DFT-PBE predicts that fluorite-type CoSi₂ (111) (12.4 Å film) has a surface energy of 1.44 J/m2.
PW91 predicts that the (111) surface of Co (Fm-3m) (12.0 Å film) (remark: doubtful: it includes the strain energy of another functional's geometry) has a surface energy of 2.05 J/m2. Experimentally, Co (Fm-3m) has a mean surface energy of 2.282 J/m² (high temperature, near melting point).
DFT-PBEsol gives HfZrN₂ (110) (P4/mmm) (6.9 Å film) (remark: doubtful: it includes the strain energy of another functional's geometry) a surface energy of 1.69 J/m2.
DFT-r2SCAN predicts that In₂PSb (112̄0) (R3̄m) (8.0 Å film) (remark: doubtful: it includes the strain energy of another functional's geometry) has a surface energy of 0.55 J/m2.
DFT-PBE predicts that the (010) surface of Mg2SnO4 (Pbam) (9.8 Å film) (remark: doubtful: it includes the strain energy of another functional's geometry) has a surface energy of 1.14 J/m2.
DFT-PBE gives AuCdSn₂ (101̄0) (P3̄m1) (7.8 Å film) (remark: doubtful: it includes the strain energy of another functional's geometry) a surface energy of 0.53 J/m2.
DFT-PBEsol gives In₃PSb₂ (112̄0) (P3m1) (6.7 Å film) a surface energy of 0.47 J/m2.
DFT-PBE gives the (001) surface of θ-Al2O3 (C2/m) (21.9 Å film) (remark: doubtful: it includes the strain energy of another functional's geometry) a surface energy of 1.54 J/m2. When Al2O3 (phase not stated) is measured, the mean surface energy is 0.905 J/m² (face).